Calculated properties

compound, symmetry, case, theory, result
TaOF2, P4/mmm, -, "r2SCAN+rVV10, from the Fermi surface", mean intraband plasma frequency 3.15 eV
Ba11Cd6Sb12, C2/m, temperature: 300, Boltzmann equation in r2SCAN+rVV10, "mean κ_lat at T = 300 K obtained by solving the phonon Boltzmann equation with r2SCAN force constants 0.61 W/m-K; minimum principal component of κ_ph(300 K) from the BTE at the r²SCAN level 0.44 W/m-K; κ_ph anisotropy ratio (max/min, 300 K, r2SCAN-BTE) 2.04; average frequency-normalised phonon broadening at 300 K from r2SCAN including dispersion interactions 2.9 %"
BeAl2S4, Pnma, -, r2SCAN+rVV10, average volume per atom 16.5 Å^3/atom
Cs3GaS3, C2/m, -, DFT-r2SCAN, average volume per atom 35.5 Å^3/atom